Computed values

ordered Ge₃.₅Si₁.₅C₂ (R3m, #160)
functional: GAM
formation energy: 0.63 eV per atom

Mg₃Cd₃HfO₈ (C2/m, #12)
functional: r²SCAN+D3(BJ)
remark: doubtful: it includes the strain energy of another functional's geometry
formation energy: -2.32 eV per atom